Simulation summary

formula & symmetry & method & remark & ΔH_mix relative to Ga₂GeO₅ (Pnnm) and Al₂GeO₅ (Pnnm) [meV/atom] \\
\hline
ordered Al₀.₂₅Ga₁.₇₅GeO₅ & P2 & OFR2 & doubtful: it includes the strain energy of another functional's geometry & 1.385 \\